First-principles data

* isolated slab with 5 metal-atom layers built from bulk P21/c HfO<sub>2</sub> in the (111) orientation, after in-plane lattice relaxation, areas referred to the as-cut slab, bare surfaces: r2SCAN on r2SCAN+rVV10 geometries (remark: not checked against measurements) surface energy γ (mean of both faces) 1.44 J/m^2, ΔE<sub>tot</sub> w.r.t. the bulk P21/c phase 435.7 meV per cation, unsigned vacuum potential jump ΔV<sub>vac</sub> between opposite faces 0.00 eV
* slab model of the tetragonal ZrO<sub>2</sub> (101) surface (P42/nmc, free-standing, 5 cation layers), indexed with a = 3.6 Å, b = 3.6 Å, c = 5.2 Å, coverage of 5 H<sub>2</sub>O per 45 Å² on each surface: one-shot HSE06 on r2SCAN+rVV10 orbitals and geometries (remark: the same calculation in r2SCAN+rVV10 missed its lab check) surface energy γ (mean of both faces, relative to the crystal and free H2O at 0 K) -0.36 J/m^2, mean H<sub>2</sub>O uptake energy per molecule, relative to the adsorbate-free film (negative if downhill) -0.863 eV